1. Cu2InGaS4 (I-4): DFT-PBE volume 20.5 Å³/atom
2. LiBeAs (P4/nmm, No. 129), +2.25% (110) biaxial strain: DFT-PBE (remark: without LO-TO splitting) highest zone-center phonon 547 cm-1
3. AgCo2Sn (Pmm2): DFT (LDA) magnetic moment 0.46 μB/atom
4. 3R-TaSe2: PBE+D3(BJ) resistivity times mean free path, ρλ (in the basal plane) 11.82 10⁻¹⁶ Ω m², resistivity times mean free path, ρλ (along c) 111.9 10⁻¹⁶ Ω m²